Simulation summary

Calculations on random vacancies on the N sublattice of tetragonal W2N in No. 141 (N-site fraction 19%, overall site fraction 6.2/100) with PBEsol yield a shortest distance from N to the nearest N of 2.76 Å, a shortest distance from N to the nearest W of 2.06 Å and a shortest distance from W to the nearest W of 2.63 Å.
With PBEsol, we obtain for a-Ta2N (melt-and-quench method) (remark: a learned potential made the glass) a shortest distance from N to the nearest N of 2.45 Å, a shortest distance from N to the nearest Ta of 1.96 Å and a shortest distance from Ta to the nearest Ta of 2.56 Å.
With PBEsol, we obtain for nitrogen atoms randomly occupying carbon lattice sites in cubic TaC in No. 225 (C-site fraction 24%, overall site fraction 12.0/100) a shortest distance from N to the nearest N of 3.05 Å, a shortest distance from N to the nearest C of 3.07 Å, a shortest distance from N to the nearest Ta of 2.17 Å, a shortest distance from C to the nearest C of 3.10 Å, a shortest distance from C to the nearest Ta of 2.12 Å and a shortest distance from Ta to the nearest Ta of 2.98 Å.
With PBEsol, we obtain for a-TaN (melt-and-quench method) (remark: a learned potential made the glass) a shortest distance from N to the nearest N of 2.37 Å, a shortest distance from N to the nearest Ta of 1.90 Å and a shortest distance from Ta to the nearest Ta of 2.60 Å.